At the DFT (r2SCAN) level, an In atom (bonded to 4 O; 3.21 Å from the defect) at an O vacancy holding one H (charge -1; as H on metal; the missing O was bonded to 1 In and 2 Ga; nearest metals Ga at 1.6 Å, In at 1.7 Å, Ga at 2.1 Å, In at 3.5 Å and In at 3.6 Å) in amorphous oxide with a metal composition of In:Ga:Zn = 4:1:1 (remark: not checked against measurements; a learned potential made the glass; it may ionize in a larger cell; metals trap two of the electrons, and in HSE06 such forms are almost never as stable as charge +1; without the cell's charged background, about 0.2 eV higher per unit of positive charge; with the core hole its sign may differ) shows an In 1s XPS binding energy shift (initial-state approximation) referenced to the mean of all In sites in the defect-free film of 0.38 eV and a defect-induced initial-state shift in the In 1s binding energy of the same atom of -0.02 eV.
According to DFT (r2SCAN), an In atom (neighbours O at 2.13, 2.17, 2.19, 2.20 and 2.37 Å; H at 1.91 Å; nearest metal Zn at 2.75 Å; 1.91 Å from the defect) at interstitial H (charge -1; as H on metal; nearest metals In at 1.9 Å, In at 1.9 Å, In at 3.2 Å, In at 3.2 Å and In at 3.5 Å) in amorphous In-Zn oxide (In:Zn = 5:1) (remark: not checked against measurements; a learned potential made the glass; usually not the lowest form at this charge; includes a lasting rearrangement of the glass; without the cell's charged background, about 0.2 eV higher per unit of positive charge; with the core hole its sign may differ) has an In 1s XPS binding energy shift (initial-state approximation) referenced to the mean of all In sites in the defect-free film of 0.25 eV and a defect-induced initial-state shift in the In 1s binding energy of the same atom of 0.24 eV.